DFT results

Q: What does RPBE//rev-vdW-DF2 give for the dissociation step *CH₃C(C)C(C)(CH₃)O → *CH₃C(C)C(CH₃)O + *C on the (0001) facet of Ru?
A: The activation energy from the adsorbed reactant is 0.74 eV.

Q: What does harmonic transition-state theory on optB88-vdW//rev-vdW-DF2 give for the surface dissociation step AlHCl2* + * → AlCl2* + H* on Al/Ir-terminated IrAl(110) (remark: the same calculation in rev-vdW-DF2 missed its lab check on barriers)?
A: The log10 of the backward rate constant in site⁻¹ s⁻¹ at 300 °C and unit coverages is 11.3 and the base-10 logarithm of the reactive sticking coefficient at 300 °C is 0.0.

Task: estimate the r2SCAN result for cubic Li-Ag-Al compound Li₂AgAl [F4̄3m] (remark: not checked against measurements).
Answer: spin-summed Fermi surface area 34.4 Å⁻², Fermi velocity averaged over the Fermi surface 11.0 ×10⁵ m/s and electronic density of states at the Fermi energy, N(EF) 0.307 states/(eV atom)

Task: estimate the rev-vdW-DF2 result for CH₃CH₂CH₂CH₃* on Mo(110) (remark: this method missed its lab check on binding energies).
Answer: adsorption free energy in the harmonic approximation at 200 °C and 10 Pa 0.62 eV, adsorption free energy in the harmonic approximation at 300 °C and 10 Pa 0.85 eV and adsorption free energy in the harmonic approximation at 400 °C and 10 Pa 1.07 eV